Computed values

r2SCAN+rVV10//rev-vdW-DF2 gives the reaction 2 AlH3(N(CH3)3)(g) + MoO2F2(g) → Mo(s) + 2 AlF(g) + 4/3 N(CH3)3(g) + 2 CO(g) + 6 H2(g) + 1/3 N2(g) (remark: this method missed its lab check, putting depositions too far uphill) a ΔE_rxn (electronic) of 6.04 eV, a reaction Gibbs energy at 200 °C with all gaseous species at partial pressures of 1 bar of -0.36 eV, a reaction Gibbs energy at 300 °C with all gaseous species at partial pressures of 1 bar of -1.50 eV and a reaction Gibbs energy at 400 °C with all gaseous species at partial pressures of 1 bar of -2.65 eV.
r2SCAN+rVV10//rev-vdW-DF2 gives the reaction Ru(cod)(CO)3(g) + 2 CH3OH(g) → Ru(s) + 4 C2H4(g) + 2 HCHO(g) + 3 CO(g) (cod: 1,5-cyclooctadiene) (remark: this method missed its lab check, putting depositions too far uphill) a ΔE_rxn (electronic) of 6.68 eV, a reaction Gibbs energy at 200 °C with all gaseous species at partial pressures of 1 bar of 1.42 eV, a reaction Gibbs energy at 300 °C with all gaseous species at partial pressures of 1 bar of 0.46 eV and a reaction Gibbs energy at 400 °C with all gaseous species at partial pressures of 1 bar of -0.49 eV.
rev-vdW-DF2 gives the reaction Rh(acac)(CO)2(g) + 3/2 Al(CH3)3(g) → Rh(s) + 3/2 Al(acac)(CH3)2(g) + 1/8 Hacac(g) + 3/8 CO2(g) (Hacac: acetylacetone (enol), acac: acetylacetonate) (remark: this method missed its lab check, putting depositions too far uphill) a ΔE_rxn (electronic) of -4.33 eV, a reaction Gibbs energy at 200 °C with all gaseous species at partial pressures of 1 bar of -3.41 eV, a reaction Gibbs energy at 300 °C with all gaseous species at partial pressures of 1 bar of -3.25 eV and a reaction Gibbs energy at 400 °C with all gaseous species at partial pressures of 1 bar of -3.09 eV.